Simulation summary

HSE06 hybrid DFT run on BaIrPdIn2 (P4/nmm, #129), neutral In vacancy (VIn) (4-fold site), supercell size: 30 atoms, reference: pure elements (remark: doubtful: it includes the strain energy of another functional's geometry) finished: ΔE_f = 2.55 eV
MACE-MPA-0 (machine-learned potential) run on In8P3As2Sb3 (Cm, #8), neutral In vacancy (VIn) (site 8 of 8), supercell size: 48 atoms, reference: pure elements finished: ΔE_f = 2.65 eV
N12 run on Mg3Y3IrCuZn (P3, #143), neutral Mg vacancy (VMg), supercell size: 27 atoms, reference: pure elements (remark: doubtful: it includes the strain energy of another functional's geometry) finished: ΔE_f = 1.70 eV
DFT (PBEsol) run on Sn2GeSiO8 (Imm2, #44), neutral O vacancy (VO) (site 1 of 4), supercell size: 36 atoms, reference: pure elements finished: ΔE_f = 3.88 eV